{"compound": "BaMg₄SiAs₂", "space_group": "P4/mmm, tetragonal", "method": "r2SCAN+rVV10", "total magnetic moment per atom [μB/atom]": 0.00}
{"compound": "NaPbP2Se6", "space_group": "R3", "method": "r²SCAN", "computed band gap [eV]": 0.00}
{"compound": "LaBr₂F", "space_group": "P6₃/mmc, hexagonal", "method": "r2SCAN+rVV10", "total magnetic moment per atom [μB/atom]": 0.00}
{"compound": "CsHgFeF₆", "space_group": "F4̄3m, cubic", "method": "r2SCAN+U", "highest magnetic moment on any atom [μB]": 4.08, "μ_0M_s [T]": 0.00, "magnetic energy difference ΔE = E_other − E_FM (lowest-energy other order) [meV per magnetic atom]": -17}
{"compound": "Sc2CoSb4", "space_group": "P-4m2", "method": "PBE", "average volume per atom [Å3/atom]": 22.9}
{"compound": "MgFeO(AsO₄)", "space_group": "C2/c, monoclinic", "method": "r²SCAN", "highest magnetic moment on any atom [μB]": 3.84, "μ_0M_s [T]": 0.00, "magnetic energy difference ΔE = E_other − E_FM (lowest-energy other order) [meV per magnetic atom]": -134}
{"compound": "YBr₃", "space_group": "R3̄, rhombohedral", "method": "r2SCAN+rVV10", "average volume per atom [Å3/atom]": 34.2}
{"compound": "Ba4CaCu3O8", "space_group": "I4/mmm", "method": "r²SCAN", "theoretical density [g/cm^3]": 5.72, "energy relative to competing phases [meV per atom]": 19, "cohesive energy [eV/atom]": 4.93, "total DOS at the Fermi energy [per eV per atom]": 0.12}